DFT results

When AtBrGa in P1, No. 1 is calculated with r2SCAN+rVV10, the splitting of the top two valence bands is 0.18 eV.
When Na3PaPb2Se6 in C2/m, No. 12 is calculated with r2SCAN+rVV10, the splitting of the top two valence bands is 0.41 eV.
When GeMg2O4 in Fddd, No. 70 is calculated with r2SCAN, the splitting of the top two valence bands is 0.17 eV.
When K5NpO8 in I-4, No. 82 is calculated with r2SCAN, the splitting of the top two valence bands is 0.00 eV.
We ran r2SCAN+rVV10 on C13H14O3 in P-1, No. 2 and found that its splitting of the top two valence bands is 0.00 eV.
We ran r2SCAN on ILiO6Ra2 in Fm-3m, No. 225 and found that its splitting of the top two valence bands is 0.00 eV.
We ran r2SCAN+rVV10 on C10H11N3O3 in Cc and found that its splitting of the top two valence bands is 0.00 eV.
When Sr4LaO(BO3)3 in Cm is calculated with r2SCAN, the splitting of the top two valence bands is 0.07 eV.
We ran r2SCAN+rVV10 on Br2Cs2ITl in I4/mmm, No. 139 and found that its splitting of the top two valence bands is 0.82 eV.
When BrGeLaZn in R-3m, No. 166 is calculated with r2SCAN+rVV10, the splitting of the top two valence bands is 0.00 eV.
We ran r2SCAN on Ag4P2S7 in C2/c, No. 15 and found that its splitting of the top two valence bands is 0.00 eV.
When K2Zn2Mo3O12 in P21/c is calculated with r2SCAN, the splitting of the top two valence bands is 0.00 eV.
When MoO4Sr in C2/m, No. 12 is calculated with r2SCAN, the splitting of the top two valence bands is 0.02 eV.
When AuFrS in Cmcm, No. 63 is calculated with r2SCAN+rVV10, the splitting of the top two valence bands is 1.27 eV.
When Ag5BiF8 in I-4, No. 82 is calculated with r2SCAN, the splitting of the top two valence bands is 0.13 eV.
When AuBrI2Rb in C2/m, No. 12 is calculated with r2SCAN+rVV10, the splitting of the top two valence bands is 0.37 eV.
When BiCsNaRb in P-3m1, No. 164 is calculated with r2SCAN+rVV10, the splitting of the top two valence bands is 0.00 eV.
When As2O9Sr2Ti in Cc, No. 9 is calculated with r2SCAN, the splitting of the top two valence bands is 0.00 eV.
We ran r2SCAN+rVV10 on Cd2Cl9K3Mg in P-3m1, No. 164 and found that its splitting of the top two valence bands is 0.00 eV.
When Sr4Hf3TiO12 in P-1 is calculated with r2SCAN, the splitting of the top two valence bands is 0.01 eV.
We ran r2SCAN on KNaTlF5 in C2/c and found that its splitting of the top two valence bands is 0.00 eV.
We ran r2SCAN+rVV10 on C12H14I2N2O8 in P-1 and found that its splitting of the top two valence bands is 0.00 eV.
We ran r2SCAN on BiInNa4O6 in C2, No. 5 and found that its splitting of the top two valence bands is 0.00 eV.
We ran r2SCAN+rVV10 on K2Sc2Se6Zr in C2/m, No. 12 and found that its splitting of the top two valence bands is 0.00 eV.